Compound; System; Method; Remark; log₁₀ of the upper-bound high-pressure-limit rate coefficient in s⁻¹ at 200 °C; log₁₀ of the upper-bound high-pressure-limit rate coefficient in s⁻¹ at 300 °C; log₁₀ of the upper-bound high-pressure-limit rate coefficient in s⁻¹ at 400 °C
gas-phase reaction GeH3(OH) → GeH3 + OH; -; a collision-limit estimate on r²SCAN-D4//PBE0-D3(BJ); not checked against measurements; -26.6; -19.0; -13.6
gas-phase reaction Mo(CO)6 → Mo(CO)5 + CO; -; a collision-limit estimate on PBE0-D3(BJ); not checked against measurements; 0.0; 3.2; 5.5
gas-phase reaction TaF4(NHtBu) → TaF4 + NHtBu; -; a collision-limit estimate on ωB97M-V//PBE0-D3(BJ); not checked against measurements; -22.2; -14.8; -9.6
the gas-phase reaction MoCpMe(CO)3 → MoCp(CO)3 + Me; -; a collision-limit estimate on PBE0-D3(BJ); not checked against measurements; -1.7; 1.8; 4.3
the gas-phase reaction Cu(acac)2 → Cu(acac) + acac; acac: acetylacetonato; a collision-limit estimate on ωB97M-V//PBE0-D3(BJ); not checked against measurements; -11.7; -6.1; -2.1
gas-phase reaction TaCl3(NH2)2 → TaCl3(NH2) + NH2; -; a collision-limit estimate on r²SCAN-D4//PBE0-D3(BJ); not checked against measurements; -19.2; -12.5; -7.9
gas-phase reaction W(vinyl)Cl5 → WCl5 + vinyl; -; a collision-limit estimate on r²SCAN-D4//PBE0-D3(BJ); "not checked against measurements; spin-orbit coupling is treated only roughly"; 3.2; 5.9; 7.8
gas-phase reaction Sn(CH2tBu)Cl3 → SnCl3 + CH2tBu; -; a collision-limit estimate on CCSD(T)//PBE0-D3(BJ); not checked against measurements; -11.8; -6.2; -2.2